Computed values

Q: What does r²SCAN give for Be on Ga's site next to Te on As's site in CuAu-I ordered InGaAs2 (P-4m2) (In and Ga in alternate (001) planes (the real alloy is mostly random), charge 0, atom: Te with 1 Be at 2.56 Å, 1 Ga at 2.72 Å and 2 In at 2.84 Å, part of the defect)?
A: The ground-state Bader charge of Te is -0.69 e.